| compound | space group | system | theory | remark | formation energy [eV per atom] | lab value |
|---|---|---|---|---|---|---|
| Ca3Ga | Fm-3m | - | PBEsol | - | -0.13 | - |
| Nb2Cr2CN | P4mm | - | PET-OMat-S (machine-learned potential) | - | -0.49 | - |
| Mg4S2SeTe | P3m1 | - | PBE | - | -1.20 | - |
| PbAl2SnO6 | R32 | - | PBEsol | - | -2.10 | - |
| ZrTa2C3 | C2/m | C2/m ordering | PBE | - | -0.77 | - |
| Hf3Co3Ge2Si | P-6 | - | PBEsol | - | -0.76 | - |
| AuBiSe2 | P3m1 | - | SevenNet-0 (machine-learned potential) | doubtful: it relaxed to a cell whose proportions differ from the given one's by over 8% | -0.19 | - |
| NiIn3 | Immm | - | LDA | - | -0.07 | - |
| PbZnSSe | P63mc | - | rev-vdW-DF2 | - | -0.57 | - |
| LaVSn2O7 | Cmme | - | PBE+U | - | -2.53 | - |
| TaVCSi | R3m | - | PBEsol | doubtful: it includes the strain energy of another functional's geometry | -0.45 | - |
| Ni4TiSnO8 | F-43m | - | RPBE | not the ground state; doubtful: it includes the strain energy of another functional's geometry | -1.23 | - |
| WMo3O12 | Pm | - | r2SCAN | doubtful: it includes the strain energy of another functional's geometry | -2.12 | - |
| 6R-CaSi2 | - | starting from R-3m structure 2 | r2SCAN | - | -0.42 | formation enthalpy -151.04 kJ/mol |
| YScAl2O6 | P-3m1 | - | PBEsol | - | -3.39 | - |
| In3GaN4 | P-43m | - | MACE-MPA-0 (machine-learned potential) | - | -0.07 | - |
| SnGe5C2 | P3m1 | - | optB88-vdW | - | 1.04 | - |
| In2AlGaAs3Sb | Amm2 | Amm2 ordered phase, 100% dissimilar pairs | PET-MAD-S 1.6 (machine-learned potential) | - | -0.36 | - |
| SmCoIn3 | P4/mmm | - | PBE | - | -0.22 | - |
| Sn5GeSi2 | Cm | - | r²SCAN+D3(BJ) | doubtful: it includes the strain energy of another functional's geometry | 0.10 | - |
| AuInTe2 | P3m1 | - | PBE | - | -0.21 | - |
| InScAl2S6 | Cm | - | LAK | doubtful: it includes the strain energy of another functional's geometry | -1.35 | - |
| Pb3ZrSn2O9 | Cmm2 | - | PBE | - | -1.74 | - |
| Al3B5As8 | Pm | - | r2SCAN | doubtful: it includes the strain energy of another functional's geometry | 0.14 | - |